Computed values

With EAM (force field), we obtain for W5Au3 in #229 (remark: doubtful: the cell and its end members may not have kept one structure) an energy of mixing from W and Au in the Im-3m structure of 539.3 meV/atom.